DFT results

diamond cubic silicon, Pd on a lattice site, charge +1, spin 1/2, about C3v symmetry, nucleus: Si with 4 Si at 2.35 to 2.36 Å, 5.85 Å from the atom with the most spin, mean of 3 alike by DD-PBE0 on HSE06 geometries (remark: the isotropic part lacks core polarization) -> Si-29 contact hyperfine constant -6.65 MHz, A_dip(²⁹Si) (A∥ = A_iso + 2A_dip) -1.66 MHz